Simulation summary

formula  symmetry  theory  remark  E<sub>f</sub> [eV/atom]
Au2 Co1 Sn1  Fm-3m  r²SCAN  not the ground state; doubtful  0.21